Calculated properties

optB88-vdW on rev-vdW-DF2 geometries predicts that an ordered monolayer of the phosphonic acid C12H24F3O3P (R-PO(OH)2 → RPO3H* + H*, R = 12,12,12-trifluorododecyl, H* on a surface anion) on bare anatase TiO2(101) slab (areal density 3.45 nm⁻², 2-molecule supercell) (remark: not checked against measurements) has an energy change per molecule on reaction of the gas with the uncoated surface (negative if energy is released) of -3.67 eV. optB88-vdW on rev-vdW-DF2 geometries gives an ordered monolayer of the phosphonic acid C11H23O3P (R-PO(OH)2 → RPO3H* + ½ H2, R = undec-10-enyl) on clean W(110) single-crystal surface (areal density 4.04 nm⁻², 2-molecule supercell) (remark: not checked against measurements) an energy change per molecule on reaction of the gas with the uncoated surface (negative if energy is released) of -3.96 eV. rev-vdW-DF2 gives an ordered monolayer of the sulfonic acid C6H6O3S (R-SO3H → RSO3* + ½ H2, R = phenyl) on clean Ir(111) single-crystal surface (areal density 3.93 nm⁻², 2-molecule supercell) (remark: not checked against measurements; a thicker slab probably binds a little more strongly) an energy change per molecule on reaction of the gas with the uncoated surface (negative if energy is released) of -1.17 eV and a SAM formation energy per area vs the unfunctionalized surface and gas-phase precursor (favorable when negative) of -4.6 eV/nm². r2SCAN+rVV10 on rev-vdW-DF2 geometries gives an ordered monolayer of the amine C12H27N (R-NH2 → RNH2*, R = dodecyl) on bare wurtzite ZnO(10-10) (4.47 molecules per nm², 3 per cell) (remark: not checked against measurements) an energy change per molecule on reaction of the gas with the uncoated surface (negative if energy is released) of -2.31 eV. BEEF-vdW on rev-vdW-DF2 geometries predicts that an ordered monolayer of the alcohol C12H26O (R-OH → RO* + ½ H2, R = dodecyl) on uncoated NiAl(110) substrate (areal density 3.46 nm⁻², 2-molecule supercell) (remark: not checked against measurements) has an energy change per molecule on reaction of the gas with the uncoated surface (negative if energy is released) of -1.50 eV and a bare-substrate work function of 4.89 eV. optB88-vdW on rev-vdW-DF2 geometries predicts that an ordered monolayer of the alkyne C10H18 (R-C≡CH → RCC* + ½ H2, R = octyl) on clean Al(111) single-crystal surface (areal density 3.63 nm⁻², 1-molecule supercell) (remark: not checked against measurements; a thicker slab binds a little more weakly) has an energy change per molecule on reaction of the gas with the uncoated surface (negative if energy is released) of -1.42 eV. BEEF-vdW on rev-vdW-DF2 geometries gives an ordered monolayer of the sulfonic acid C8H18O3S (R-SO3H → RSO3* + H*, R = octyl, H* on a surface anion) on alpha-phase Al2O3 with a clean exposed (1-102) plane (areal density 4.11 nm⁻², 1-molecule supercell) (remark: not checked against measurements) an energy change per molecule on reaction of the gas with the uncoated surface (negative if energy is released) of -3.48 eV. rev-vdW-DF2 gives an ordered monolayer of the carboxylic acid C7H6O2 (R-COOH → RCOO* + ½ H2, R = phenyl) on clean θ-TaN(0001) (Ta-terminated) (areal density 3.36 nm⁻², 1-molecule supercell) (remark: not checked against measurements; the uncoated surface has a lower, rebuilt form; a carboxylate has bent over, and binds through its carbon too) an energy change per molecule on reaction of the gas with the uncoated surface (negative if energy is released) of -3.61 eV and a SAM formation energy per area vs the unfunctionalized surface and gas-phase precursor (favorable when negative) of -12.1 eV/nm². BEEF-vdW on rev-vdW-DF2 geometries predicts that an ordered monolayer of the alcohol C4H10O (R-OH → RO* + ½ H2, R = butyl) on clean Rh(111) single-crystal surface (areal density 4.02 nm⁻², 1-molecule supercell) (remark: not checked against measurements) has an energy change per molecule on reaction of the gas with the uncoated surface (negative if energy is released) of -0.26 eV and a bare-substrate work function of 5.35 eV. optB88-vdW on rev-vdW-DF2 geometries gives an ordered monolayer of the phosphonic acid C4H11O3P (R-PO(OH)2 → RPO3* + H2, R = butyl) on clean Ta(110) single-crystal surface (areal density 4.35 nm⁻², 1-molecule supercell) (remark: not checked against measurements) an energy change per molecule on reaction of the gas with the uncoated surface (negative if energy is released) of -4.38 eV. optB88-vdW on rev-vdW-DF2 geometries predicts that an ordered monolayer of the carboxylic acid C11H5F17O2 (R-COOH → RCOO* + ½ H2, R = 1H,1H,2H,2H-perfluorodecyl) on bare Ni(111) (3.21 molecules per nm², 1 per cell) (remark: not checked against measurements) has an energy change per molecule on reaction of the gas with the uncoated surface (negative if energy is released) of -2.08 eV. BEEF-vdW on rev-vdW-DF2 geometries gives an ordered monolayer of the phosphonic acid C11H26NO3P (R-PO(OH)2 → RPO3H* + H*, R = 11-aminoundecyl, H* on a surface anion) on uncoated GaN(10-10) substrate (areal density 4.06 nm⁻², 2-molecule supercell) (remark: not checked against measurements; protons moved, so the layer isn't quite the equation's product) an energy change per molecule on reaction of the gas with the uncoated surface (negative if energy is released) of -4.71 eV.